Simulation summary

Tl2AgZnBr5 in Cmc2_1 by r²SCAN+rVV10 → closest Zn–Br contact distance 2.39 angstrom, closest Ag–Br contact distance 2.72 angstrom, closest Tl–Br contact distance 3.17 angstrom
BaW(PO4)2 in C2/m by r²SCAN+U → total magnetic moment per atom 0.00 μB/atom
BaLaCuO4 in I4mm by HSE06 → calculated electronic band gap 1.91 eV
TaNb4Sb4 in I4/m by r²SCAN → Drude plasma energy ħΩ_p 2.57 eV, RMS Fermi velocity 3.46 ×10⁵ m/s, figure of merit ρ_0λ 27.8 ×10⁻¹⁶ Ω m², lowest plasma frequency ω_p 2.35 eV, maximum plasma frequency 2.95 eV, ρ × λ (best axis) 20.8 ×10⁻¹⁶ Ω m²